1. α-alumina, C_O-V_O complex, charge -1, spin 1/2, about C1 symmetry: HSE06 net unpaired spin on all aluminum atoms combined 0.58 electrons, net unpaired spin on all carbon atoms combined 0.19 electrons, net unpaired spin on all oxygen atoms combined 0.23 electrons
2. A-type lanthanum oxide, point defect Al_La, charge -1, spin 1/2, about Cs symmetry: DD-PBE0 on HSE06 geometries (remark: the cell is far too small for this state) net unpaired spin on all aluminum atoms combined 0.00 electrons, net unpaired spin on all lanthanum atoms combined 0.54 electrons, net unpaired spin on all oxygen atoms combined 0.46 electrons
3. wurtzite AlN (P63mc), As on N's site, charge +3, spin 1/2, about C1 symmetry: HSE06 net unpaired spin on all aluminum atoms combined 0.15 electrons, net unpaired spin on all arsenic atoms combined 0.51 electrons, net unpaired spin on all nitrogen atoms combined 0.34 electrons
4. sinoite (disilicon dinitride oxide), Al_Si-V_O complex, charge 0, spin 1/2, about C1 symmetry: PBEsol on HSE06 geometries (remark: this charge is never the stable one) net unpaired spin on all aluminum atoms combined 0.20 electrons, net unpaired spin on all nitrogen atoms combined 0.33 electrons, net unpaired spin on all oxygen atoms combined 0.03 electrons, net unpaired spin on all silicon atoms combined 0.44 electrons
5. IGZO (InGaZnO4) (P2/m), Al_Zn-N_O complex, Ga and Zn ordered in rows, charge +1, spin 1/2, on the O site with 2 Ga and 2 Zn at a mean 2.03 Å, about Cs symmetry: HSE06 net unpaired spin on all aluminum atoms combined -0.01 electrons, net unpaired spin on all gallium atoms combined -0.01 electrons, net unpaired spin on all indium atoms combined 0.00 electrons, net unpaired spin on all nitrogen atoms combined 0.84 electrons, net unpaired spin on all oxygen atoms combined 0.16 electrons, net unpaired spin on all zinc atoms combined 0.02 electrons
6. rutile (titanium dioxide), Al_Ti-V_O complex, charge +2, spin 1/2, about C1 symmetry: DD-PBE0 on HSE06 geometries net unpaired spin on all aluminum atoms combined -0.01 electrons, net unpaired spin on all oxygen atoms combined 1.05 electrons, net unpaired spin on all titanium atoms combined -0.04 electrons
7. monoclinic HfO2 (P21/c), Al on Hf's site, charge +1, spin 1, about C1 symmetry: r2SCAN on HSE06 geometries (remark: a lower, rearranged state exists) net unpaired spin on all aluminum atoms combined -0.01 electrons, net unpaired spin on all hafnium atoms combined -0.06 electrons, net unpaired spin on all oxygen atoms combined 2.07 electrons
8. diamond cubic Si (Fd-3m), Al on Si's site next to a vacancy of Si, charge -2, spin 1/2, about C2h symmetry: r2SCAN on HSE06 geometries net unpaired spin on all aluminum atoms combined 0.01 electrons, net unpaired spin on all silicon atoms combined 0.99 electrons
9. α-quartz silica, Al_Si-N_O complex, charge +1, spin 1/2, about C1 symmetry: r2SCAN on HSE06 geometries net unpaired spin on all aluminum atoms combined 0.00 electrons, net unpaired spin on all nitrogen atoms combined 0.66 electrons, net unpaired spin on all oxygen atoms combined 0.33 electrons, net unpaired spin on all silicon atoms combined 0.01 electrons
10. hafnium silicate (HfSiO4) (I41/amd), point defect Al_Si, charge 0, spin 1/2, about Cs symmetry: PBEsol on HSE06 geometries (remark: a lower, rearranged state exists) net unpaired spin on all aluminum atoms combined -0.01 electrons, net unpaired spin on all hafnium atoms combined -0.03 electrons, net unpaired spin on all oxygen atoms combined 1.04 electrons, net unpaired spin on all silicon atoms combined -0.01 electrons